DFT results

a-In–Ga–Zn–O with cation ratio In:Ga:Zn = 2:3:1, Ga atom (neighbours O at 1.85, 1.87 and 1.88 Å; H at 1.55 Å; nearest metal Ga at 2.95 Å; 1.55 Å from the defect) at an O vacancy holding two H (charge 0; as two H on metals; the missing O was bonded to 1 In, 2 Ga and 1 Zn; nearest metals Ga at 2.0 Å, Ga at 2.2 Å, In at 2.3 Å, Zn at 2.8 Å and Ga at 3.4 Å) by DFT (r2SCAN) (remark: such values missed their lab check; a learned potential made the glass) -> quadrupole coupling C_Q of ⁷¹Ga -19.5 MHz, field-gradient asymmetry η 0.74
interfacial H at coincident Cu(111)/w-AlN(0001) (Al-terminated), one solute atom per 0.72 nm², with AlN strained -2.2% and -2.2% to fit a 13:9 surface-cell match at 13.9° rotation by DFT (PBEsol) (remark: not checked against measurements; an idealized interface, with no sites tried inside the AlN) -> segregation energy from an interstitial site in bulk Cu (negative if bound) (most stable site) -0.19 eV
cubic ordered In0.75Al0.25As [P-43m], aluminum-site strontium, alloy with ordered site occupancies by hybrid DFT (HSE06) (remark: a further charge may be stable; not checked against measurements) -> highest stable charge 0.00 e, lowest stable charge -1 e
layer of atomic N on the ferromagnetic Co(0001) surface, 10.5 N atoms per nm² by rev-vdW-DF2 (remark: this method missed its lab check on pure metals) -> mean adsorption energy per N atom (N taken from gaseous NH3 minus 3/2 H2, negative if exothermic) 0.74 eV
Sn-substituted ZrO2 (monoclinic, P21/c) with a Sn cation fraction of 6.25%, polar-phase (001) in-plane lattice, ε_∥ = -2%, this phase in its lowest-energy epitaxial orientation, single quasirandom Zr30Sn2O64 supercell by DFT (PBEsol) (remark: not checked against measurements) -> mean static permittivity (at fixed strain) 19.5, static permittivity normal to the film (at fixed strain, with its long axis along the film's normal and its twofold axis in the film's plane) 16.5, mean optical permittivity 5.31, lowest principal static permittivity (at fixed strain) 16.2, middle principal static permittivity (at fixed strain) 20.5, highest principal static permittivity (at fixed strain) 21.8
bare (100)-oriented germanium surface with asymmetric dimers in a primitive (2×2) pattern, Sn atom (bonded to 4 N) of intact adsorbed Sn(NMe2)4, surface coverage 0.78 nm⁻² by r²SCAN ΔSCF on r²SCAN+rVV10 geometries (remark: its lab check passed, but had no case like this; its calibration, in a metal, may not carry over; at best metastable, as a reacted form is lower; less sure, as electrons probably drifted into a level that the hole pulls down) -> core-level Sn 3d5/2 binding energy (from the vacuum level of the adsorbate-free surface, calibrated to one measured line) 491.02 eV
InF3(01-12), reaction In(CF3COO)2* + F* + CF3COOH(g) → In(CF3COO)3* + HF(g) at a top In atom (originally bonded to 6 F), 1.17 nm² cell by ωB97M-V//r²SCAN+rVV10 (remark: not checked against measurements; a state may be metastable) -> reaction energy of the ligand's uptake 0.26 eV
zinc-blende GaAs [F-43m], Se on As's site next to a vacancy of Ga, charge 0, spin 1, about Cs symmetry, nucleus: As with 3 Ga at 2.44 to 2.46 Å, with the most spin, mean of 2 alike by r²SCAN on HSE06 geometries (remark: the ground state is unsure; the isotropic part lacks core polarization; in a test radical the isotropic part was over 25% off the all-electron value) -> isotropic ⁷⁵As hyperfine coupling a 166 MHz, axial ⁷⁵As hyperfine coupling b (A∥ = a + 2b) 66.7 MHz